Calculated properties

Crystal & Symmetry & Functional & Computed band-gap energy [eV] \\
\hline
orthorhombic hafnium titanium vanadium oxide HfTiV$_{2}$O$_{8}$ & Cmm2, no. 35 & DFT (PBE) & 0.00 \\